With r2SCAN meta-GGA, we obtain for TiZr (#187) (superlattice period 3 + 3) a V/N of 20.4 A^3/atom.
Calculations on CuScMg (#107) with HSE06 hybrid DFT yield a V/N of 19.1 A^3/atom.
Calculations on NiRu2Y3 (#123) ((110) biaxial strain, ε = -1%) with r2SCAN meta-GGA yield a V/N of 19.2 A^3/atom.
Calculations on BiLuO2S (#156) with r2SCAN meta-GGA yield a V/N of 17.0 A^3/atom.